DFT results

r2SCAN+U gives AlCrIrO₆ in #102 a magnetic moment of 0.0 Bohr magnetons per atom.

r2SCAN gives ZrMnFe in #74 a magnetic moment of 1.2 Bohr magnetons per atom.